Simulation summary

Compound & Space group & System & Theory & Remark & Result \\
\hline
BaCa3S4 & P4/mmm & - & LDA & - & formation energy from the elements -2.24 eV/atom \\
In3RuIr2Mg3 & #189 & - & PBEsol & without LO-TO splitting & maximum zone-center phonon frequency (no LO-TO splitting) 296 cm-1 \\
GaIr3YGd & #160 & at p = 8 GPa & r²SCAN & without LO-TO splitting & maximum zone-center phonon frequency (no LO-TO splitting) 295 cm-1 \\
SnCd3S3Te & #160 & - & HSE06 & - & minimum optical phonon frequency ω_min at the Γ point (imaginary modes negative) 50.72 cm-1 \\
Zn2BeHgS2Se2 & #3 & shear strain of +4.5% between the [001] and [010] directions & evGW@r2SCAN & - & calculated direct band gap 2.405 eV \\
TlAlK2I6 & #146 & - & r²SCAN & - & minimum optical phonon frequency ω_min at the Γ point (imaginary modes negative) 28.97 cm-1; mean electronic dielectric constant ε_∞ 3.887; static refractive index n(0) averaged over directions 1.972 \\
Nb10CoRh & C2/m & - & r²SCAN & - & average nearest-neighbor distance around Rh (CN = 8) 2.782 Å; average nearest-neighbor distance around Co (CN = 8) 2.773 Å \\
MgYScAl & F-43m & - & LDA & - & compression modulus 66 GPa \\